Simulation summary

Calculations on an O atom (bonded to 2 In and 1 Zn at 1.97 to 2.10 Å) in InGaZnO4 in the amorphous phase (undefected host, quenched structure no. 6) with DFT (r2SCAN) (remark: such values missed their lab check; a learned potential made the glass) yield a ¹⁷O quadrupolar coupling constant C_Q of 3.94 MHz and an EFG asymmetry parameter η of 0.67.